## BaMnPBi (space group I4/mmm)
DFT-PBE results
lowest optical-branch frequency at the BZ center (negative for an imaginary mode): 36.55 cm-1

## Al2SeS (space group P-6m2)
PBE+D3(BJ) results
lowest optical-branch frequency at the BZ center (negative for an imaginary mode): 25.53 cm-1
average high-frequency dielectric constant: 6.359
mean long-wavelength refractive index: 2.522
refractive index difference ne − no: -0.335

## TiNbO4 (space group P-4m2)
SevenNet-l3i5 (machine-learned potential) results
lowest optical-branch frequency at the BZ center (negative for an imaginary mode): 15.84 cm-1

## SrCaTi2O6 (space group I-42m), +1.5% shear strain between [100] and [001]
MACE-MPA-0 (machine-learned potential) results
lowest optical-branch frequency at the BZ center (negative for an imaginary mode): -56.07 cm-1

## SnZnPt2 (space group F-43m), at 8 GPa
DFT-PBEsol results
lowest optical-branch frequency at the BZ center (negative for an imaginary mode): 109.8 cm-1

## HP3-SiS2
DFT-PBE results
lowest optical-branch frequency at the BZ center (negative for an imaginary mode): 111.4 cm-1

## Sr2NaSiI (space group P4mm), [001] axis strained uniaxially by +1%
DFT-r2SCAN results
lowest optical-branch frequency at the BZ center (negative for an imaginary mode): 45.27 cm-1

## Al2NP (space group R3m)
DFT (LDA) results
lowest optical-branch frequency at the BZ center (negative for an imaginary mode): 153.6 cm-1

## AlNiCoRu (space group F-43m)
DFT-PBEsol results
lowest optical-branch frequency at the BZ center (negative for an imaginary mode): 208.1 cm-1

## zinc-blende InN, ε_biax = -1.5% in the (001) plane
PET-OMAD-S+D3(BJ) (machine-learned potential) results
lowest optical-branch frequency at the BZ center (negative for an imaginary mode): 470.5 cm-1

## Al2AsSb (space group R3m), ε_biax = +1% in the (11-20) plane
CHGNet 0.3.0 (machine-learned potential) results
lowest optical-branch frequency at the BZ center (negative for an imaginary mode): 43.58 cm-1

## ZrO2 (space group P4_2/nmc), [001] axis strained uniaxially by +2%
CHGNet 0.3.0 (machine-learned potential) results
lowest optical-branch frequency at the BZ center (negative for an imaginary mode): -62.27 cm-1